Calculated properties

According to r2SCAN, ilmenite-type ZnSnO3 [R-3] (remark: doubtful: it includes the strain energy of another functional's geometry) has a formation enthalpy of -1.77 eV atom⁻¹. At the PBE+D3(BJ) level, hafnium(IV) telluride [P-3m1, No. 164] shows an atomic volume of 28.5 Å³ per atom. At the PBEsol level, MgCdZn4O6 (magnesium cadmium zinc oxide) [P3m1, No. 156] shows a calculated E_g^dir of 0.299 eV. At the LDA level, zirconium thallium carbide MAX phase shows a formation enthalpy of -0.76 eV atom⁻¹. At the revPBE level, AuScO2 [P63/mmc] (-1.5% biaxial strain in the (0001) plane) shows an atomic volume of 14.2 Å³ per atom. According to CHGNet 0.3.0+D3(BJ) (machine-learned potential), CdZn5O6 (cadmium zinc oxide) [Cm, No. 8] ((010) plane strained biaxially by -4.5%) has an E(ε) − E(0) of 19.33 meV per atom and a mean in-plane stress σ_∥ (positive = tensile) of -4.894 GPa. According to PBE, La2RuAlO6 (lanthanum ruthenium aluminum oxide) [P4/mmm, No. 123] (remark: doubtful) has a largest local spin magnetic moment μ_spin of 0.318 μB. According to revPBE, Ru3Co4Ni [Amm2] (on the lattice of Fe3Co4Ni) has a near-Fermi-level density of states (DOS, window half-width ≈ 0.2 eV) of 1.213 states/eV per atom, a spin polarisation near the Fermi level of -1.60 % and a largest local spin magnetic moment μ_spin of 1.228 μB.